Computed values

* anatase (TiO₂): DFT-r2SCAN lowest ω_opt(Γ) (< 0 if imaginary) 137.7 cm^-1, mean high-frequency relative permittivity 6.014, polarization-averaged long-wavelength refractive index 2.452, signed birefringence (n_ε − n_ω) -0.090; vs lab value: electronic permittivity 6.25 (anatase, at 600 nm), refractive index 2.554 (anatase, at 589 nm), size of the birefringence 0.073 (anatase, at 589 nm)
* Ag2HgGeS3Te in Cm, +1.5% biaxial strain in the (001) plane: evGW0@r²SCAN (remark: doubtful) theoretical lowest direct band-gap energy E_dir 0.697 eV
* Zr₂Ta₂Cu in I4/mmm: DFT-r2SCAN bulk resistivity at room temperature 41 μΩ·cm
* NbPt in P4/mmm, on the lattice of NbRh: HISS mean density of states in a window of roughly ±0.2 eV centred on E_F 0.504 states/eV per atom, average Fermi velocity 7.392 10⁵ m/s